First-principles data

Q: What does r2SCAN meta-GGA give for an H atom (nearest O at 0.979 and 2.42 Å; its O has Ga at 2.11 Å (which has 5 O), Ga at 2.13 Å (5 O), Ga at 2.24 Å (6 O)) at interstitial H (charge 0; as a hydroxyl; nearest metals Ga at 2.2 Å, Ga at 2.6 Å, Ga at 2.7 Å, Ga at 2.7 Å and Ga at 2.7 Å) in glassy Ga$_{2}$O$_{3}$ (remark: not checked against measurements; a learned potential made the glass; this form is never the stable one in HSE06)?
A: The Fermi contact term of the ¹H hyperfine interaction is -18.8 MHz, the A$_{min}$(¹H) (hyperfine principal value of smallest magnitude) is 17.5 MHz, the ¹H A-tensor principal value (middle by absolute value) is -33.8 MHz and the principal value of A(¹H) with the largest magnitude is -40.2 MHz.

Task: estimate the LAK on r²SCAN geometries result for an H atom (neighbours Zn at 1.82 Å (which has 4 O); nearest O at 2.52 and 2.54 Å) with the most spin in its sphere at interstitial H (charge 0; as H on metal; nearest metals Zn at 1.8 Å, Ga at 2.7 Å, Zn at 2.8 Å, Ga at 3.1 Å and Ga at 3.2 Å) in amorphous InGaZnO4 (cooled at 3 K/ps) (remark: a learned potential made the glass; this form is never the stable one in HSE06).
Answer: Fermi contact term of the ¹H hyperfine interaction 1157 MHz, A$_{min}$(¹H) (hyperfine principal value of smallest magnitude) 1156 MHz, ¹H A-tensor principal value (middle by absolute value) 1158 MHz and principal value of A(¹H) with the largest magnitude 1159 MHz